Compound; Symmetry; Functional; Calculated smallest direct gap [eV]; Shear modulus (Hill average) [GPa]; Young's modulus (Hill average) [GPa]; Poisson's ratio (Hill average); Longitudinal speed of sound in a polycrystal [km/s]; Transverse speed of sound in a polycrystal [km/s]
BaCa3Se4; Cmmm, orthorhombic; HSE06; 2.900; 29.99; 74.22; 0.237; 4.591; 2.695